DFT results

## amorphous InGaZnO4 of low density (4.75 g/cm³), Ga atom (bonded to 4 O at 1.81 to 1.90 Å) (the higher in coupling of 2 such), defect-free, quenched sample 6
HSE06 on r²SCAN geometries results
remark: such values missed their lab check; a learned potential made the glass
nuclear quadrupole coupling constant C_Q of ⁷¹Ga: 19.2 MHz

## am-Ga2O3, Ga atom (bonded to 4 O at 1.80 to 1.89 Å), quenched structure 4, no defects
LAK on r²SCAN geometries results
remark: such values missed their lab check; a learned potential made the glass
nuclear quadrupole coupling constant C_Q of ⁷¹Ga: -11.2 MHz